Calculated properties

Compound & System & Method & Remark & Result \\
\hline
amorphous SiO2 with 4.1 OH/nm² & reaction Si(OH)(OtBu)3 → C12H27O4Si* + H* (by O-H scission; Si(OH)(OtBu)3 = tris(tert-butoxy)(hydroxy)silane) at a full inhibitor layer of (dimethylamino)trimethylsilane (bound by SiMe3(NMe2) + H* → SiC3H9* + C2H7N; 2.8 per nm²), less one molecule per cell,, lateral cell area 1.45 nm², under 10 Pa of gas & transition-state theory on r2SCAN+rVV10 & not checked against measurements; one patch of a glass that a learned potential made; the slab has a lower form; with estimated vibrations & lg(r_net / s⁻¹) per site, competing pathways excluded, T = 150 °C -12.6; lg(r_net / s⁻¹) per site, competing pathways excluded, T = 250 °C -10.9; lg(r_net / s⁻¹) per site, competing pathways excluded, T = 350 °C -9.9 \\
clean Cu(111) & bis(N,N'-diisopropylacetamidinato)manganese adsorbed, lateral cell area 1.48 nm², under 10 Pa of gas & transition-state theory on r2SCAN+rVV10 & crowded by its periodic images; the adsorbed molecule has a nearly broken bond & log10 of the equilibrium fractional coverage by the intact molecule at 250 °C, ignoring reactions 0.0 \\
clean W(110) & bis(ethylbenzene)molybdenum adsorbed on a full inhibitor layer of butanethiol (bound by BuSH → C4H9S* + ½ H2; 6.1 per nm²), less one molecule per cell,, supercell area of 1.48 nm² & transition-state theory on r2SCAN+rVV10 & not checked against measurements; a structure isn't fully relaxed; the reference layer relaxed to a lower form; with estimated vibrations & lg(k_des/s⁻¹), molecular desorption, T = 150 °C 12.4 \\
amorphous Ta2O5 with 4.7 OH/nm² & reaction O-H* + MoCp2H2 → O-MoH2(C5H5)* + CpH (MoCp2H2 = bis(cyclopentadienyl)dihydridomolybdenum), supercell area of 1.27 nm² & rev-vdW-DF2//r2SCAN+rVV10 & r2SCAN+rVV10 missed its lab check on barriers; one patch of a glass that a learned potential made; the slab has a lower form & activation barrier from the adsorbed state 1.95 eV; energy of the transition state with respect to the separated reactants 0.83 eV \\
clean TiN(100) & reaction Ru(EtCp)(NC4H4) → C11H12NRu* + H* (by C-H scission, on the surface's metal atoms; Ru(EtCp)(NC4H4) = (ethylcyclopentadienyl)(pyrrolyl)ruthenium) at a full inhibitor layer of acetic acid (bound by AcOH → C2H3O2* + ½ H2; 5.6 per nm²), less one molecule per cell,, supercell area of 1.78 nm² & optB88-vdW//r2SCAN+rVV10 & not checked against measurements; other bonds change too & ΔEr for forming the adsorbed products from the non-interacting reactants 0.24 eV \\
Si(100)-(2×1), with one H on each dimer atom & reaction SnCl4 → SnCl3* + Cl*, 1.18 nm² cell & rev-vdW-DF2//r2SCAN+rVV10 & r2SCAN+rVV10 missed its lab check on barriers; an approximate top, which may be no true saddle & activation barrier from the adsorbed state 1.13 eV; energy of the transition state with respect to the separated reactants 0.77 eV \\
amorphous Al2O3 with 7.2 OH/nm² & reaction O-H* + MoCl5 → O-MoCl4* + HCl at a full inhibitor layer of FC6H4NH2 (bound by FC6H4NH2 + OH* → C6H5NF* + H2O; 3.6 per nm²), supercell area of 1.11 nm² & r2SCAN+rVV10 & not checked against measurements; from a constrained structure, not a true saddle; one patch of a glass that a learned potential made; the adsorbed precursor is ionized, so this holds only at about one per cell; the slab has a lower form & activation barrier from the adsorbed state 2.02 eV \\
clean Ru(0001) & reaction Ru(tmm)(CO)3 → C7H5O3Ru* + H* (by C-H scission; Ru(tmm)(CO)3 = tricarbonyl(trimethylenemethane)ruthenium) at a full inhibitor layer of butylsilane (bound by SiH3(nBu) → SiC4H10* + H2; 6.3 per nm²), lateral cell area 1.57 nm², under 10 Pa of gas & transition-state theory on optB88-vdW//r2SCAN+rVV10 & not checked against measurements; a surface atom is drawn up, over an unknown barrier; from a constrained structure, not a true saddle; the final products' energy is unknown; the reference layer relaxed to a lower form; with estimated vibrations & lg(r_net / s⁻¹) per site, competing pathways excluded, T = 150 °C -94.1; lg(r_net / s⁻¹) per site, competing pathways excluded, T = 250 °C -76.3; lg(r_net / s⁻¹) per site, competing pathways excluded, T = 350 °C -64.2 \\
amorphous HfO2 with 6.7 OH per nm² & reaction [C6H5O3P]H* + Hf(NMe2)4 → [C6H5O3P]Hf(NMe2)3* + HNMe2 (Hf(NMe2)4 = tetrakis(dimethylamido)hafnium) at a full inhibitor layer of phenylphosphonic acid (bound by PhPO3H2 + OH* → PC6H5O3* + H* + H2O; 3.3 per nm²), less one molecule per cell,, 1.19 nm² cell, gas at 10 Pa & transition-state theory on rev-vdW-DF2//r2SCAN+rVV10 & not checked against measurements; an upper limit; one patch of a glass that a learned potential made; the reference layer relaxed to a lower form; with estimated vibrations & lg(r_net / s⁻¹) per site, competing pathways excluded, T = 150 °C 4.1; lg(r_net / s⁻¹) per site, competing pathways excluded, T = 250 °C 4.1; lg(r_net / s⁻¹) per site, competing pathways excluded, T = 350 °C 3.8 \\
amorphous Si3N4 with 4.3 NH2 and 4.3 NH per nm², carrying the product of Ru(PhEt)(Et-chd) → Ru(PhEt)* + Et-chd & reaction Ru(PhEt)* + H2 → RuH(PhEt·H)*, supercell area of 1.16 nm² & rev-vdW-DF2//r2SCAN+rVV10 & not checked against measurements; its edge-sharing tetrahedra may be unusually reactive; one patch of a glass that a learned potential made; the path runs on past a lower product; the precursor's own reaction is doubtful; the reference surface relaxed to a lower form; the slab has a lower form; the surface rearranged as it relaxed & ΔEr for forming the adsorbed products from the non-interacting reactants -0.95 eV \\
clean Ru(0001) vs. amorphous TiO2 with 4.1 OH/nm² & initial uptake of bis(acetylacetonato)dicarbonylruthenium with no inhibitor, under 10 Pa of precursor & transition-state theory on optB88-vdW//r2SCAN+rVV10 (no better than guessing on published processes) & r2SCAN+rVV10 missed its lab check on sticking probabilities; first steps on ideal surfaces, not a film's selectivity; one patch of a glass that a learned potential made; the limits are for a further step that takes 1 s or no time; this approach missed its lab check on selectivity; uptake on Ru(0001) may be too high & lower estimate of log10 of the relative uptake rate, Ru(0001) vs. TiO2, at T = 150 °C 0.0; lower estimate of log10 of the relative uptake rate, Ru(0001) vs. TiO2, at T = 250 °C 0.4; lower estimate of log10 of the relative uptake rate, Ru(0001) vs. TiO2, at T = 350 °C 1.3; upper limit of log10(R_Ru(0001)/R_TiO2) for uptake at 150 °C 8.7; upper limit of log10(R_Ru(0001)/R_TiO2) for uptake at 250 °C 8.8; upper limit of log10(R_Ru(0001)/R_TiO2) for uptake at 350 °C 8.5 \\
Si-OH/Ge-H-terminated Si0.5Ge0.5(100), every dimer having OH on its Si and H on its Ge, on alternate sides of the row & reaction O-H* + MoO2Cl2 → O-MoOCl2(OH)*, supercell area of 1.22 nm² & rev-vdW-DF2//r2SCAN+rVV10 & not checked against measurements; one random arrangement of the alloy & ΔEr for forming the adsorbed products from the non-interacting reactants -0.84 eV \\
clean Mo(110) & reaction [C4H9S]* + Si(OH)(OtBu)3 → OH* + [C4H9S]Si(OtBu)3 (Si(OH)(OtBu)3 = tris(tert-butoxy)(hydroxy)silane) at a full inhibitor layer of butanethiol (bound by BuSH → C4H9S* + ½ H2; 5.9 per nm²), supercell area of 1.54 nm² & optB88-vdW//r2SCAN+rVV10 & not checked against measurements; a surface atom is drawn up, over an unknown barrier; an inhibitor lifts off the surface, over an unknown barrier; from a constrained structure, not a true saddle & energy of the transition state with respect to the separated reactants 7.92 eV; activation barrier from the adsorbed state 8.81 eV \\
bare Co(0001) & reaction Ru(tmm)(CO)3 → C7H5O3Ru* + H* (by C-H scission; Ru(tmm)(CO)3 = tricarbonyl(trimethylenemethane)ruthenium) at a full inhibitor layer of butanal (bound by butanal → C4H7O* + ½ H2; 6.1 per nm²), 1.47 nm² cell, gas at 10 Pa & transition-state theory on r2SCAN+rVV10 & not checked against measurements; a structure isn't fully relaxed; from a constrained structure, not a true saddle; the inhibitors move aside, over an unknown barrier; with estimated vibrations & Arrhenius activation energy for reaction from the adsorbed state (250 °C) 4.98 eV; base-10 logarithm of the Arrhenius A factor for reaction from the adsorbed precursor state in s⁻¹ at 250 °C 12.2; log k (base 10, k in s⁻¹) for the surface reaction from the adsorbed state at 250 °C -35.7; decadic logarithm of the reaction probability per incident molecule at 250 °C -50.8 \\
clean Pt(111) & reaction Hf(NMe2)4 → Hf(NMe2)3* + NMe2* (Hf(NMe2)4 = tetrakis(dimethylamido)hafnium) at a full inhibitor layer of pyridine (bound by pyridine → C5H4N* + ½ H2; 4.2 per nm²), less one molecule per cell,, supercell area of 1.67 nm² & rev-vdW-DF2//r2SCAN+rVV10 & not checked against measurements; from a constrained structure, not a true saddle & energy of the transition state with respect to the separated reactants 1.76 eV; activation barrier from the adsorbed state 2.43 eV; ΔETS = ETS(with inhibitor) − ETS(without inhibitor), best site on each surface 4.32 eV \\